DFT results

## TS of the gas-phase oxygen-atom transfer Ir(CH2CHCH2)(CO)3 + N2O → IrO(CH2CHCH2)(CO)3 + N2, singlet path, step 1 of 2
ωB97X-D3(BJ) results
N-O bond length (bond that breaks during the reaction): 1.61 angstrom
N-O MBO (bond broken on reaction): 0.60
Ir-O internuclear distance for the bond formed in going from reactants to products: 2.51 angstrom
Mayer bond order of the Ir–O bond formed in the reaction: 0.24